{"compound": "amorphous Ca2Sc2O5/GaN insulator-semiconductor interface", "method": "r²SCAN", "remark": "a learned potential made the glass", "insulator density [g/cm³]": 3.12, "insulator's optical permittivity": 3.50}
{"compound": "amorphous Si2Ta2O9 on 4H-SiC", "method": "r²SCAN", "remark": "a learned potential made the glass", "insulator density [g/cm³]": 4.57, "insulator's optical permittivity": 2.94}